Calculated properties

When CrPS4 in bilayer form is calculated with r2SCAN+rVV10, the normal stiffness is 48.9 GPa/nm, the shear stiffness is 17.6 GPa/nm and the gap between the layers' outermost nuclei is 2.50 Å.
We ran r2SCAN+rVV10 on ZnC4H2O4(H2O)2 in bilayer form (remark: this method failed a lab check: normal stiffness) and found that its normal stiffness is 115 GPa/nm.
We ran r2SCAN+rVV10 on bilayer VPS4 and found that its normal stiffness is 45.0 GPa/nm, its shear stiffness is 17.2 GPa/nm and its gap between the layers' outermost nuclei is 2.46 Å.
When Cu2As4S3Cl2 in bilayer form is calculated with r2SCAN+rVV10 (remark: this method failed a lab check: normal stiffness), the normal stiffness is 63.6 GPa/nm.
We ran r2SCAN+rVV10 on ZrTeSe4 in bilayer form and found that its normal stiffness is 50.3 GPa/nm, its shear stiffness is 14.5 GPa/nm and its gap between the layers' outermost nuclei is 2.99 Å.
When SiP in bilayer form is calculated with r2SCAN+rVV10 (remark: this method failed a lab check: normal stiffness), the normal stiffness is 37.5 GPa/nm.
We ran r2SCAN+rVV10 on La2GeI2 in bilayer form (remark: this method failed a lab check: normal stiffness) and found that its normal stiffness is 29.2 GPa/nm.
We ran r2SCAN+rVV10 on VPS3 in bilayer form and found that its normal stiffness is 54.5 GPa/nm, its shear stiffness is 13.8 GPa/nm and its gap between the layers' outermost nuclei is 3.27 Å.